Co3SrB2 [P6/mmm] by DFT-HSE06 → mean density of states in a window of roughly ±0.4 eV centred on EF 0.170 states/eV per atom
Ir3TiLa2Si4 [C222], silicon-site indium (site 2 of 3), 1 in 12 by vdW-DF2 → mean density of states in a window of roughly ±0.4 eV centred on EF 0.719 states/eV per atom